First-principles data

With DFT (r2SCAN), we obtain for N at the Σ11 (113)[1-10] symmetric tilt grain boundary in fcc Rh (interstitial, 2.78 solute atoms per nm²) a minimum N–Rh separation of 1.91 Å, a Bader charge of the N solute of -0.87 e and a solute-induced expansion normal to the boundary (relative to the clean boundary) of 0.15 Å.